Simulation summary

Crystal & Method & Au-C bond distance to the departing ligand in the reactant complex [angstrom] & sum of Wiberg-Mayer bond orders to the leaving ligand & Relaxed force constant (1/compliance constant) of the scissile bond [N/m] & Q$_{Bader}$(L), L = leaving ligand, reactant geometry [e] & D$_{e}$ to unrelaxed fragments [kJ mol⁻¹] \\
\hline
gas-phase reaction AuCl(CO) → AuCl + CO & PBE0-D3(BJ) & 1.876 & 0.82 & 342 & 0.05 & 234 \\